Computed values

Q: What does optB88-vdW on rev-vdW-DF2 geometries give for an ordered monolayer of the silanetriol C6H7F9O3Si (O-H* + R-Si(OH)3 → O-Si(OH)2R* + H2O, R = 1H,1H,2H,2H-perfluorohexyl) on α-cristobalite SiO2(101) slab with a single-silanol surface coverage of 4.9 per nm² (2.45 molecules/nm², 1 per cell) (remark: this kind of calculation missed its lab check; such changes were mostly too negative; the silanes aren't cross-linked)?
A: The work function shift ΔΦ on coating (vacuum-level step, excluding band bending) is 0.72 eV.

Task: estimate the ωB97M-V/C-PCM//B3LYP-D4 result for the aqueous oxidation of the Si-Si bond of SiHF2-SiH3 (a cluster model of silicon) by HO2⁻ (3 further explicit waters, etchant at 1 mol/L, a second alternative to the lowest path found, multistep oxidation) (remark: this method missed its lab check; rough, as a constrained structure stands in for a saddle).
Answer: Gibbs free energy of activation ΔG‡ at 25 °C for the greatest climb from the reactants or any previously reached minimum 77.3 kJ/mol

Task: estimate the PBE0-D3(BJ) result for the gas-phase reaction Rh(iPr-amd)3 + NH3 → Rh(NH2)(iPr-amd)2 + HiPr-amd (iPr-amd: N,N'-diisopropylacetamidinato) (remark: not checked against measurements; the saddle lies below the separated products; the barrier from the reactants' complex may be much higher).
Answer: enthalpy of activation, ΔH‡, at T = 298 K for a single step, with separated reactants as the zero of enthalpy 3.3 kJ/mol and entropy of activation at 298 K and 1 bar (elementary step, from separated reactants) -174 J/(mol K)

Task: estimate the LAK + Landauer transport result for the fcc Cu Σ3(111)[1-10] symmetric tilt GB (coherent twin) with Ta solute (on Cu sites, solute coverage 3.01 atoms/nm²) (remark: the same calculation in r2SCAN missed its lab check on pure metals' clean boundaries; the solute hardly binds there; the solute's site lies off the boundary plane; may not be converged).
Answer: segregation-induced change in GB specific resistance 0.761 fΩ m², area-specific resistance 0.787 fΩ m², mean electron reflectance 46.7 % and Landauer G/A 0.5944 ×10¹⁵ S/m²

Task: estimate the transition-state theory on RPBE//r2SCAN+rVV10 result for the reaction H* + H* → H2(g) (recombinative desorption) with one atom from each of two neighbouring top atoms that aren't dimerised (SiH-H and SiH-H) on Si(001)-(2×1):H at an in-plane strain of −3.0% (periodic surface cell, 2.22 nm²) (remark: r2SCAN+rVV10 missed its lab check on barriers; a lower path may exist).
Answer: decadic logarithm of the kinetic constant for passing over the barrier, k in s⁻¹, at 400 °C -4.6, decadic logarithm of the kinetic constant for passing over the barrier, k in s⁻¹, at 600 °C -0.4, decadic logarithm of the kinetic constant for passing over the barrier, k in s⁻¹, at 800 °C 2.2 and decadic logarithm of the kinetic constant for passing over the barrier, k in s⁻¹, at 1000 °C 4.0

Task: estimate the HSE06 (partly with r2SCAN force constants) + T-matrix and Boltzmann transport result for Pt on C's site in 4H-SiC in P63mc (4H polytype, quasi-cubic (k) C site, charge +2, no free-carrier scattering, 1e20 defects/cm³, averaged over directions) (remark: the same calculation in r2SCAN missed its lab check on dopants that give free carriers; the defect's scattering is probably a little low; from a small supercell, whose images affect the defect strongly).
Answer: lattice thermal conductivity κ_L at 300 K including only the force-constant perturbation of the defect 241 W/mK

Q: What does r2SCAN+rVV10 give for Ge-alloyed polar Pca2₁ Hf0.5Zr0.5O2 with Ge on 6.25% of cation sites (fully relaxed Hf15Zr15Ge2O64 supercell, one special quasi-random structure)?
A: The ECN of Ge is 5.5, the mean bond length at Ge sites is 1.919 Å, the ECN of Hf is 6.5, the mean bond length at Hf sites is 2.119 Å, the ECN of Zr is 6.6 and the mean bond length at Zr sites is 2.138 Å.

Q: What does PBE0-D3(BJ)//ωB97X-D3(BJ) give for the gas-phase dissociative ionization e⁻ + HCOOMe → OCH3 + HCO⁺ + 2 e⁻ (parent molecule: methyl formate)?
A: The thermochemical threshold at 0 K is 12.54 eV.

Task: estimate the r2SCAN+rVV10//rev-vdW-DF2 result for the reaction of adsorbed cyclo[CH(O)CHCHCHCH] with adsorbed O to adsorbed cyclo[CCHCH(O)CHCH] and OH on W(110) (remark: the same calculation in rev-vdW-DF2 missed its lab check).
Answer: E_a relative to separately adsorbed reactants 1.71 eV

Q: What does DFT-r2SCAN give for interstitial H in amorphous In-Ga-Zn oxide (In:Ga:Zn = 1:1:2) (charge -1, with H bonded to Zn at 1.73 Å, In at 1.97 Å, and 2.64 Å from the nearest O) (remark: a learned potential made the glass; this method's wavenumbers just missed their lab check)?
A: The frequency of the highest harmonic H mode is 1369 cm^-1 and the Bader net charge on hydrogen is -0.46 e.

Task: estimate the ωB97M-V/SMD//B3LYP-D4 with 12 explicit outer waters result for the deprotonation of aqueous [CeCl(H2O)7]³⁺ to give [CeCl(OH)(H2O)6]²⁺ and H⁺ (remark: this method missed its lab check; the method's mean absolute error on like measurements is 1.6 log units).
Answer: −log₁₀ K_a (T = 25 °C) 0.3 and standard reaction Gibbs energy at 25 °C 1.7 kJ/mol

Task: estimate the PBE0-D3(BJ)//ωB97X-D3(BJ) result for the gas-phase dissociative ionization e⁻ + SiH3(OH) → SiH3 + OH⁺ + 2 e⁻ (remark: not checked against measurements).
Answer: thermochemical threshold at 0 K 17.96 eV

Q: What does HSE06 on r2SCAN+rVV10 geometries give for a slab model of the antipolar orthorhombic Pbca HfO2 (100) surface (free-standing, 4 cation layers) (Miller indices referred to a 10.0 × 5.2 × 5.0 Å cell, clean surface) (remark: this method missed its lab check; it may have no barrier to the lower form; only metastable; the k-mesh can miss a band edge)?
A: The ionisation energy I from bulk E_v (mean of top and bottom faces) is 8.73 eV.

Task: estimate the rev-vdW-DF2 result for SiH3 on the Ni/Si-terminated NiSi(010) surface (b < a < c setting) (remark: a pose with a barely broken bond is lower; some starts fell apart, so it may be short-lived).
Answer: net charge of the adsorbed species by Bader analysis -0.05 e, Δφ on adsorption at 1.16 nm² per adsorbate -0.11 eV and harmonic ν_max of the adsorbate 2110 cm^-1

Q: What does RPBE on r2SCAN geometries give for Ag_Ti substitutional defect in amorphous TiSi (mean value over the sites sampled) (remark: not checked against measurements; a learned potential made the glass; some hops differ from the host atom's; sites were chosen for an easy hop of the host's atom)?
A: The solute–vacancy binding energy for an adjacent Ti vacancy (positive = attraction) is 0.09 eV.

Q: What does DFT-HSE06 give for Al at the In position in bixbyite diindium trioxide in Ia-3 (lowest-energy configuration for each charge state) (remark: the supercell may bias an open shell's anisotropy; not checked against measurements)?
A: The lowest diagonal component of the elastic dipole tensor in its principal axes, for charge state +1 and a Fermi level at the valence band edge (positive if it swells the crystal) is -13.4 eV, the second-largest principal value of the elastic dipole tensor P_ij at q = +1 with the Fermi level at the valence band edge (positive sign for expansion) is -9.3 eV and the largest elastic dipole eigenvalue at charge +1, Fermi energy at the valence-band maximum (positive if the lattice expands) is -9.3 eV.

Q: What does RPBE//rev-vdW-DF2 give for the Si-terminated TiSi(210) slab with SiHBr2 adsorbed (bulk axes b < c < a) (remark: the same calculation in rev-vdW-DF2 missed its lab check)?
A: The E_f [HBr(g)/SiH4(g)/H2(g) reference] is -2.02 eV.

Q: What does ωB97M-V//ωB97X-D3(BJ) give for the exchange reaction SiHCl3(g) + Al(C2H5)3(g) → SiHCl2CH2CH3(g) + Al(C2H5)2Cl(g)?
A: The Eckart tunneling correction factor for the highest transition state at 100 °C is 1, the Eckart tunneling correction factor for the highest transition state at 200 °C is 1, the Eckart tunneling correction factor for the highest transition state at 300 °C is 1 and the Eckart tunneling correction factor for the highest transition state at 400 °C is 1.

Task: estimate the r2SCAN+rVV10 result for Ga0.75Sc0.25N (wurtzite), In content 16.7% of cation sites (unstressed single-domain crystal, disorder represented by a single Ga28Sc12In8N48 quasirandom cell) (remark: not checked against measurements).
Answer: stiffness matrix element C11 278 GPa, stiffness matrix element C12 136 GPa, stiffness matrix element C13 118 GPa, stiffness matrix element C33 248 GPa and stiffness matrix element C44 72 GPa

Q: What does DFT-HSE06 give for Mg on Ga's site in wurtzite GaN in P63mc (charge 0, spin 1/2, about C1 symmetry, nucleus: Ga with 4 N at 1.91 to 1.96 Å, 1.91 Å from the atom with the most spin, mean of 2 alike, the higher in isotropic coupling's size of 2 such) (remark: may not be the lowest state of this charge; the cell is far too small for this state)?
A: The ⁶⁹Ga nuclear quadrupole coupling eQV_zz/h is -11.1 MHz, the EFG asymmetry parameter η is 0.15, the atomic spin population (Voronoi partitioning) is -0.002 electrons, the site-projected net spin of s character (PAW sphere) is -0.002 electrons, the atomic p spin population ρ_p (PAW sphere) is -0.001 electrons and the atomic d spin population ρ_d (PAW sphere) is 0.003 electrons.

Q: What does optB88-vdW//rev-vdW-DF2 give for the reaction TiCpCl3* + H* → TiCl3* + CpH* on Si-terminated C54-TiSi2(111) (remark: this method puts whole depositions too far uphill)?
A: The reaction energy relative to isolated adsorbed species, without coadsorbate interactions is 0.28 eV.

Q: What does r2SCAN with HSE06 band edges give for Ta at an interstitial site in ferroelectric lithium metaniobate (optimal growth conditions for doping, Ta at -2.05 eV on a chemical-potential scale where the pure element is 0) (remark: a lower state may be missing; an unsure finite-size correction; the guest may have taken a host atom's site; not checked against measurements)?
A: The formation energy (charge +5, Fermi level at VBM) is -17.27 eV and the E_form (E_F at midgap) is -4.69 eV.

Q: What does transition-state theory on r2SCAN+rVV10 give for the reaction [CH3O]* + Hf(NMe2)4 → NMe2* + [CH3O]Hf(NMe2)3 (Hf(NMe2)4 = tetrakis(dimethylamido)hafnium) at a full inhibitor layer of trimethoxy(propyl)silane (bound by Si(nPr)(OMe)3 → SiC5H13O2* + CH3O*; 1.7 per nm²) on bare (100) face of TiN (surface cell area 1.78 nm², p = 10 Pa) (remark: not checked against measurements; an unconfirmed saddle; other bonds change too; with estimated vibrations)?
A: The log10(k_rev/s⁻¹) at 250 °C is 5.9.

Q: What does harmonic transition-state theory on optB88-vdW//rev-vdW-DF2 give for the reaction Al(C2H5)3* → Al(C2H5)2* + C2H5* on Al-terminated θ-CuAl2(001) precovered with 2.2 acac per nm² (1.83 nm² cell, acac: acetylacetonate) (remark: the same calculation in rev-vdW-DF2 missed its lab check on clean surfaces' barriers; the layer has a lower arrangement that the search missed; the surface itself rearranges; the layer rearranges into a higher form than its reference, and a lower one may exist; only an estimate, as no saddle converged; may be too fast, as any rise to the separated fragments isn't counted)?
A: The log10 of the unblocked reaction probability per gas-surface encounter at 300 °C (no blocking by the layer) is -2.8.

Q: What does DFT-r2SCAN give for an O atom (bonded to 3 In and 1 Zn; 2.46 Å from the defect) at an O vacancy (charge +2; the missing O was bonded to 4 In; nearest metals In at 2.2 Å, In at 2.4 Å, In at 2.4 Å, In at 2.4 Å and Zn at 3.6 Å) in a-In–Ga–Zn–O with cation ratio In:Ga:Zn = 5:1:3 (remark: such values missed their lab check; a learned potential made the glass; the sign means little, as η is near 1)?
A: The ¹⁷O C_Q is 2.83 MHz and the EFG asymmetry parameter η is 0.95.

Q: What does PBE0-D3(BJ)//ωB97X-D3(BJ) give for the gas-phase dissociative electron attachment e⁻ + YCl2(OEt) → YCl2 + OEt⁻ (remark: not checked against measurements)?
A: The thermochemical threshold at 0 K is 3.37 eV.

Q: What does r2SCAN+rVV10//rev-vdW-DF2 give for Ta(CO) adsorbed on the nitrogen-terminated (10-11) face of epsilon-phase TaN (remark: the same calculation in rev-vdW-DF2 missed its lab check)?
A: The formation energy relative to Ta(s), CH4(g), H2O(g) and H2(g) is 1.41 eV.

Task: estimate the rev-vdW-DF2 result for the HCHO/Mo(321) adsorption system (remark: this method missed its lab check).
Answer: E_ad (negative = bound) -2.52 eV and E_f [CH4(g)/H2O(g)/H2(g) reference] -0.19 eV

Q: What does harmonic transition-state theory on RPBE//rev-vdW-DF2 give for Ti(C2H4)(CH3)Cl2* decomposition to Ti(CH3)Cl2* + C2H4* on an Al-terminated γ-TiAl(110) slab?
A: The log10 of the rate constant of the forward reaction in s⁻¹ at 200 °C is 7.2, the log10 of the rate constant of the forward reaction in s⁻¹ at 300 °C is 8.2 and the log10 of the rate constant of the forward reaction in s⁻¹ at 400 °C is 9.0.

Q: What does scalar-relativistic Hartree-Fock give for a two-atom system of uncharged O and Kr in free space (ΔE = E_pair − ΣE_atom, lowest electronic state identified) (remark: not checked against measurements)?
A: The interaction potential at an internuclear distance of 1 Å is 45.09 eV, the interaction potential at an internuclear distance of 1.1 Å is 26.88 eV, the interaction potential at an internuclear distance of 1.2 Å is 16.43 eV, the interaction potential at an internuclear distance of 1.3 Å is 10.51 eV, the interaction potential at an internuclear distance of 1.4 Å is 7.217 eV and the interaction potential at an internuclear distance of 1.5 Å is 5.431 eV.

Task: estimate the PBEsol on HSE06 geometries result for the model's only Ga atom bonded to three N and one H in the Al0.25Ga0.75N in a stack of Al2O3 on (0001) Al0.25Ga0.75N (remark: atoms' shifts narrowly missed their lab check; one small model of the interface; the glass has partly ordered).
Answer: initial-state Ga 2p binding-energy shift (relative to the mean line inside the Al0.25Ga0.75N) -0.18 eV

Q: What does B2GP-PLYP-D3(BJ)//ωB97X-D3(BJ) give for the electron-attachment-induced fragmentation of vapor-phase SiHBr2I into SiHBr2⁻ and neutral I (remark: not checked against measurements)?
A: The thermochemical threshold at 0 K is 0.57 eV.